BaPrAlTiO6 [P4mm], (001) surface by r²SCAN (remark: may be polar) => specific surface energy 1.2 J/m^2
Sr<sub>3</sub>NTe [Cmcm, No. 63], (100) slab by r²SCAN => specific surface energy 0.4 J/m^2
CaLaGe<sub>3</sub> [Fddd, No. 70], (111) slab by r²SCAN => specific surface energy 0.8 J/m^2
Pd3Pb3Bi4 [P4/m], (102) surface by r²SCAN => specific surface energy 0.5 J/m^2
LiVO<sub>2</sub> [P6<sub>3</sub>/mmc, No. 194], (0001) slab by r²SCAN => specific surface energy 1.4 J/m^2
(1 0 -1)-oriented NaMgAl13Te20 surface [P1] by r2SCAN+rVV10 => specific surface energy 0.3 J/m^2
Hf<sub>2</sub>N<sub>2</sub>Po [Immm, No. 71], (001) slab by r²SCAN => specific surface energy 0.4 J/m^2
TaIr<sub>2</sub> [Pnma, No. 62], (012) slab by LDA => specific surface energy 3.2 J/m^2
Ni<sub>6</sub>GeP<sub>2</sub> [P-62c, No. 190], (10-11) slab, spin-restricted by r²SCAN => specific surface energy 1.3 J/m^2
Pd7Te3 [C2/m], (20-1) surface by r²SCAN (remark: perhaps lowered by a distortion) => specific surface energy 0.5 J/m^2
barite-type BaCrO<sub>4</sub>, (210) slab, spin-restricted by r2SCAN+U => specific surface energy 0.4 J/m^2
Mg<sub>11</sub>V<sub>10</sub>O<sub>21</sub> [P-3m1, No. 164], (0001) slab by r²SCAN (remark: may be polar) => specific surface energy 2.1 J/m^2
BiCu16Zn8Si7Te31I [Cm], (11-1) surface by r²SCAN => specific surface energy 0.3 J/m^2
RhPdAl<sub>2</sub> [R-3m, No. 166], (01-15) slab by r²SCAN => specific surface energy 1.7 J/m^2
Hf4GaGe [I422], (101) surface by r²SCAN => specific surface energy 2.1 J/m^2
FePt2 [I4/mmm], (001) surface by r²SCAN => specific surface energy 1.6 J/m^2
Cu<sub>4</sub>Se<sub>5</sub>S [Pmmn, No. 59], (021) slab by r²SCAN => specific surface energy 0.3 J/m^2
NiPd<sub>4</sub>Pt<sub>8</sub>Al [R-3m, No. 166], (0001) slab by r²SCAN => specific surface energy 1.5 J/m^2
RbLa2InO5 [Pnma], (100) surface by r²SCAN => specific surface energy 0.7 J/m^2
Na<sub>2</sub>Mo<sub>2</sub>O<sub>7</sub> [C2/m, No. 12], (132) slab by PBEsol => specific surface energy 0.3 J/m^2
MgWN<sub>2</sub> [P-6m2, No. 187], (0001) slab by r²SCAN => specific surface energy 2.1 J/m^2
Zr<sub>2</sub>W<sub>3</sub>Re [R-3m, No. 166], (21-31) slab by r²SCAN => specific surface energy 3.2 J/m^2
Sc4Mg3Si2 [P2/m], (100) surface by r²SCAN => specific surface energy 1.2 J/m^2
YPd4HgCd [Cmmm], (010) surface by LDA => specific surface energy 1.2 J/m^2